WC predicts that delta-AuSn (P63/mmc) (uniaxial strain ε = -1% along [11-20]) has an average DOS within approximately ±0.2 eV of the Fermi level of 0.323 states/eV per atom and a Fermi velocity averaged over the Fermi surface of 11.59 10⁵ m/s.
optB88-vdW gives hcp Au (P63/mmc) an average DOS within approximately ±0.2 eV of the Fermi level of 0.306 states/eV per atom and a Fermi velocity averaged over the Fermi surface of 12.89 10⁵ m/s.
PBE+U predicts that rocksalt EuO (uniaxial strain ε = +1% along [111]) (remark: doubtful: the result may owe much to the strain of another method's geometry) has an average DOS within approximately ±0.2 eV of the Fermi level of 0.129 states/eV per atom and a spin polarization around the Fermi energy of 99.84 %.
AM05 gives half-Heusler MgCuSb (+1.5% biaxial strain parallel to (001), zero out-of-plane strain) an average DOS within approximately ±0.2 eV of the Fermi level of 0.149 states/eV per atom, an E_strain of 4.342 meV per atom and a mean in-plane normal stress in the tension-positive convention of 2.166 GPa.
RPBE gives Pt3NiGeSi3 (Pm) (+2% uniaxial strain along [100], other dimensions held) an average DOS within approximately ±0.2 eV of the Fermi level of 0.280 states/eV per atom.
r2SCAN+rVV10 gives MoReTe4 (P-6m2) an average DOS within approximately ±0.2 eV of the Fermi level of 0.320 states/eV per atom, a spin polarization around the Fermi energy of 77.76 % and a maximum spin magnetic moment on a single atom of 1.006 Bohr magnetons.
PBE predicts that Mn2ZnAl (P4/mmm) (+1.5% [110]/[001] shear strain) has an average DOS within approximately ±0.2 eV of the Fermi level of 0.691 states/eV per atom, a Fermi velocity averaged over the Fermi surface of 3.741 10⁵ m/s, a spin polarization around the Fermi energy of -47.71 % and a maximum spin magnetic moment on a single atom of 2.536 Bohr magnetons.
r2SCAN+rVV10 gives NbSi3C2Ge2 (P3m1) an average DOS within approximately ±0.2 eV of the Fermi level of 0.343 states/eV per atom.
PBEsol predicts that hcp Ru has an average DOS within approximately ±0.2 eV of the Fermi level of 0.768 states/eV per atom and a Fermi velocity averaged over the Fermi surface of 6.998 10⁵ m/s.
LDA gives GaBAsSb (R3m) an average DOS within approximately ±0.2 eV of the Fermi level of 0.346 states/eV per atom and a Fermi velocity averaged over the Fermi surface of 9.150 10⁵ m/s.
PBE predicts that Ti2Si2MoC5 (R3m) (biaxially strained by -0.5% in the (10-10) plane) has an average DOS within approximately ±0.2 eV of the Fermi level of 0.351 states/eV per atom, an E_strain of 0.714 meV per atom and a mean in-plane normal stress in the tension-positive convention of -1.807 GPa.
rSCAN gives Cd3BiNAs2 (P-6m2) (pressure: 1.5 GPa) an average DOS within approximately ±0.2 eV of the Fermi level of 0.162 states/eV per atom.
PBE+D3(BJ) predicts that AuBSe2 (P3m1) (-4.5% biaxial strain parallel to (0001), zero out-of-plane strain) has an average DOS within approximately ±0.2 eV of the Fermi level of 0.208 states/eV per atom, an E_strain of 62.62 meV per atom and a mean in-plane normal stress in the tension-positive convention of -13.27 GPa.
PBE gives In3Sn (Cmmm) (biaxially strained by +1.5% in the (010) plane) an average DOS within approximately ±0.2 eV of the Fermi level of 0.484 states/eV per atom, an E_strain of 2.504 meV per atom and a mean in-plane normal stress in the tension-positive convention of 0.870 GPa.
PBE predicts that CrNbC2 (P-6m2) has an average DOS within approximately ±0.2 eV of the Fermi level of 0.585 states/eV per atom and a Fermi velocity averaged over the Fermi surface of 2.971 10⁵ m/s.
PBE predicts that Pt3PdGeSi3 (Pm) (biaxially strained by +1.5% in the (010) plane) has an average DOS within approximately ±0.2 eV of the Fermi level of 0.269 states/eV per atom, an E_strain of 4.463 meV per atom and a mean in-plane normal stress in the tension-positive convention of 2.889 GPa.